Substitutional arsenic on the selenium site in AgCu2PSe4 in I-42m, #121 was studied in r2SCAN with HSE06 band edges, where its acceptor ionization energy (0/-) equals 0.74 eV and its (0/-) level's depth below the conduction band minimum equals 0.52 eV.
Within r2SCAN with HSE06 band edges, hydrogen in an interstitial position in O2SSeSr2Zn2 in P3m1, #156 is found to have a (+/-) level relative to the valence band maximum of 2.30 eV and a (+/-) level's depth below the conduction band minimum of 0.80 eV.
Within r2SCAN+rVV10 with HSE06 band edges, a germanium antisite on the tellurium site in GeSc2Te4 in C2/m, #12 (crystallographic site 4i, (x, y, z) = (0.37, 0, 0.02)) (remark: further charges may be stable) is found to have a (2+/0) level relative to the valence band maximum of 0.07 eV, a (2+/0) level's depth below the conduction band minimum of 0.73 eV, an acceptor ionization energy (0/-) of 0.11 eV, a (0/-) level's depth below the conduction band minimum of 0.69 eV, a (-/2-) level relative to the valence band maximum of 0.12 eV and a (-/2-) level's depth below the conduction band minimum of 0.68 eV.
Ge on As's site in Cu6Zn3As4S12 in R3 (site 3a at 0 0 0.31) was studied in r2SCAN with HSE06 band edges, where its acceptor ionization energy (0/-) equals 0.07 eV and its (0/-) level's depth below the conduction band minimum equals 1.57 eV.
Within r2SCAN, Sb on Sn's site next to Zn on Sn's site in rutile SnO2 in P42/mnm is found to have an acceptor ionization energy (0/-) of 0.24 eV.
Substitutional germanium on the boron site in cristobalite-type boron phosphate in I-4, #82 was studied in HSE06, where its (+/0) level relative to the valence band maximum equals 5.48 eV, its donor ionization energy (+/0) equals 4.04 eV, its acceptor ionization energy (0/-) equals 5.53 eV and its (0/-) level's depth below the conduction band minimum equals 3.99 eV.
Si vacancy in Y4Si2O7S3 in I41/amd was studied in r2SCAN with HSE06 band edges (remark: further charges may be stable), where its (0/2-) level relative to the valence band maximum equals 0.77 eV, its (0/2-) level's depth below the conduction band minimum equals 2.76 eV, its (2-/4-) level relative to the valence band maximum equals 1.62 eV and its (2-/4-) level's depth below the conduction band minimum equals 1.91 eV.
Substitutional lithium on the magnesium site in Ba2BiMgSb in Cmc21, #36 was studied in HSE06, where its acceptor ionization energy (0/-) equals 0.02 eV and its (0/-) level's depth below the conduction band minimum equals 1.17 eV.
Within r2SCAN+rVV10 with HSE06 band edges, In on Cd's site in Cd2SeS in P3m1 (site 1b at 1/3 2/3 0.48) is found to have a (+/0) level relative to the valence band maximum of 1.71 eV and a donor ionization energy (+/0) of 0.02 eV.
A calcium antisite on the scandium site in AgCaS3Sc in P21/m, #11 was studied in HSE06, where its acceptor ionization energy (0/-) equals 0.02 eV and its (0/-) level's depth below the conduction band minimum equals 1.54 eV.
Within HSE06, substitutional chlorine on the oxygen site in NASICON-type O12P3RbSn2 (18f (0.09, 0.86, 0.7)) is found to have a (+/-) level relative to the valence band maximum of 4.55 eV and a (+/-) level's depth below the conduction band minimum of 1.15 eV.
Substitutional aluminum on the silicon site in HP2-silicon disulfide (crystallographic site 4e, x/a = 0.37, y/b = 0.13, z/c = 0.0) was studied in r2SCAN with HSE06 band edges (remark: further charges may be stable), where its acceptor ionization energy (0/-) equals 1.11 eV and its (0/-) level's depth below the conduction band minimum equals 2.75 eV.
Substitutional germanium on the phosphorus site in YP5 (yttrium pentaphosphide) in P21/m, #11 (4f site at (0.38, 0.59, 0.05)) was studied in r2SCAN with HSE06 band edges, where its acceptor ionization energy (0/-) equals 0.05 eV and its (0/-) level's depth below the conduction band minimum equals 0.65 eV.
Within r2SCAN with HSE06 band edges, Zr on Sc's site in ScGa7N8 in Cm is found to have a (+/0) level relative to the valence band maximum of 3.36 eV and a donor ionization energy (+/0) of 0.03 eV.
Substitutional boron on the silicon site in SiSe2 (silicon diselenide) in P21/c, #14 (crystallographic site 4e, x/a = 0.16, y/b = 0.15, z/c = 0.28) was studied in DD-RSH-CAM (remark: further charges may be stable), where its acceptor ionization energy (0/-) equals 1.15 eV and its (0/-) level's depth below the conduction band minimum equals 2.61 eV.
Substitutional lithium on the calcium site in Ca4O9Ta2 in P21/c, #14 (crystallographic site 4e, x/a = 0.38, y/b = 0.02, z/c = 0.07) was studied in r2SCAN with HSE06 band edges (remark: further charges may be stable), where its acceptor ionization energy (0/-) equals 1.26 eV and its (0/-) level's depth below the conduction band minimum equals 4.32 eV.